Ti3Pt4 (I4/mmm) / r²SCAN / ρ_calc: 13.73 g/cc / average distance from each atom to its closest neighbor: 2.634 Å / lattice parameter a: 3.350 Å / average distance from the Pt site to its first coordination shell: 2.874 Å
B20 RuGe (P213, No. 198), +0.75% [001] uniaxial strain / r²SCAN / ρ_calc: 10.05 g/cc / average distance from each atom to its closest neighbor: 2.452 Å / shortest Ru nearest-neighbour distance: 2.452 Å / maximum distance from Ru to its first-shell neighbors: 2.979 Å / avg. transverse strain ε_T: -0.273 %